1. bare TiN(100), surface Ti atom (bonded to 5 N, and to N of the adsorbate; 0.1 Å below the adsorbate-free surface's top heavy atom; one of 2 alike) beside the adsorbed product of the step Hf(NEtMe)4 → Hf(NEtMe)3* + NEtMe*, coverage 0.86 per nm²: r²SCAN+rVV10 (remark: the product may have lower forms) shortest Ti–N bond length 2.02 Å, maximum Ti–N bond length 2.25 Å, d(Ti–N_ads) 2.53 Å